DFT results

When Ag1 Al1 Si1 Te4 (I-4, no. 82) is calculated with HSE06, the computed band gap is 1.92 eV.
We ran HSE06 on N1 Sc2 Ti1 (Immm, no. 71) and found that its computed band gap is 0.00 eV.
When trigonal BaSi2 (P-3m1, no. 164) (+1.2% [0001] uniaxial strain) is calculated with HSE06, the computed band gap is 0.00 eV. Experiment gives unstrained BaSi2 (orthorhombic, BaSi2 type, Pnma) a band gap of 1.3 eV (300 K, indirect; one of two listed values).
We ran vdW-DF-C09 on HfO2 (C2/m) and found that its computed band gap is 4.37 eV. In the lab, HfO2 (amorphous) shows a band gap of 5.7 eV (electron energy loss spectroscopy).
We ran PBEsol on Al3 Cu1 Sn2 Zr3 (P-62m, no. 189) and found that its computed band gap is 0.00 eV.
When Cd1 Hg1 Mg2 Se4 (Pm, no. 6) ((100) in-plane biaxial strain of +1%) is calculated with GLLB-SC, the computed band gap is 1.89 eV.
When Rh4PtAl5 (P4/mmm) is calculated with r²SCAN, the computed band gap is 0.00 eV.
We ran r²SCAN on Ge1 O2 (P1, no. 1) and found that its computed band gap is 4.43 eV. As measured, Ge1 O2 (amorphous) has an optical gap of 5.6 eV (absorption edge, fused glass).
We ran DD-r²SCANH on Al2 Ga1 In2 N5 (R3m, no. 160) (+1% [1-100] uniaxial strain) and found that its computed band gap is 2.33 eV.
We ran GAM on Ca3AsBrCl2 (P4/mmm) (on the lattice of Ca3SbBrCl2) and found that its computed band gap is 1.84 eV.
When Cd2Zn3Se4Te (R3m) (on the lattice of Mg2Zn3Se4Te) is calculated with vdW-DF-cx, the computed band gap is 0.00 eV.
When Au2 Li1 Na1 Pb2 Te4 (P2, no. 3) ([100] axis strained by -3%, remaining dimensions unchanged) is calculated with r²SCAN, the computed band gap is 1.00 eV.
We ran HSE12 on Co2 Ge2 Ni1 (R3m, no. 160) (under 4 GPa pressure) and found that its computed band gap is 0.00 eV.
We ran r²SCAN+rVV10 on Ge1 Mn2 Pt1 (P4/mmm, no. 123) and found that its computed band gap is 0.00 eV.
When La1 Pd3 Si1 (P4mm, no. 99) is calculated with HSE06, the computed band gap is 0.00 eV.
We ran HSE06+D3(BJ) on Pt1 S1 Se3 Zr1 (P3m1, no. 156) ((0001) in-plane biaxial strain of +2.25%) and found that its computed band gap is 0.20 eV.